Relaxed structures from a DFT study of interstitial Ni in InAl3P4 (P-43m)

They can include metastable forms and reference structures, such as a clean host or a free molecule. Learned potentials proposed many of the starting structures, and made any amorphous part.

A periodic cell (Al18In6NiP24, charge +1, net moment 1 μB), relaxed in DD-RSH-CAM:
49
Lattice="-5.5794 -5.5794 5.5794 -5.5794 5.5794 5.5794 -5.5794 0 -11.1589" pbc="T T T"
P -7.055 1.423 -7.068
Al -8.366 -2.812 -5.652
In -5.511 0.02 -5.68
Al -8.377 2.755 -5.607
P -9.745 -4.192 -4.187
P -6.983 -1.442 -4.197
P -9.708 1.423 -4.159
Al -11.219 -2.816 -2.833
Ni -8.366 -2.824 -2.826
Al -8.358 0.006 -2.826
Al -2.785 -0.032 -2.817
Al -11.155 2.754 -2.827
Al -5.579 2.756 -2.81
P -4.105 -1.483 -1.476
P -12.612 1.424 -1.496
P -7.026 1.424 -1.478
P -9.687 4.068 -1.494
P -9.739 -1.466 -1.45
Al -8.353 -2.815 0.028
In -11.197 0.012 0.018
In -5.565 -0.031 -0.029
Al -8.354 2.755 -0.026
P -9.701 -4.156 1.441
P -12.611 -1.505 1.425
P -7.018 -1.473 1.436
P -9.681 1.425 1.433
P -4.12 1.428 1.426
P -7.039 4.088 1.434
Al -2.795 -0.031 2.748
Al -5.577 -2.819 2.762
Al -13.938 -0.068 2.755
Al -8.354 -0.029 2.77
Al -5.579 2.747 2.758
Al -11.108 2.768 2.764
P -7.042 -4.145 4.082
P -9.687 -1.497 4.082
P -4.124 -1.48 4.084
P -12.578 1.391 4.138
P -7.034 1.429 4.098
P -4.111 4.079 4.081
In -5.579 -0.033 5.541
In -5.629 5.495 5.486
Al -8.369 -2.828 5.55
In -11.093 -0.084 5.601
Al -8.361 2.755 5.554
P -7.05 -1.473 6.993
P -9.692 1.437 7.017
P -7.035 4.087 7.015
Al -8.371 -0.029 8.34
